intermetallic Mo4W5 (space group P-3m1) by r²SCAN (remark: without LO-TO splitting) -> maximum zone-center phonon frequency (no LO-TO splitting) 257 cm^-1